First-principles data

Task: estimate the LDA result for Cu2InGaS4 [#82].
Answer: energy of mixing from CuInS2 and CuGaS2 in the I-42d structure 4.164 meV/atom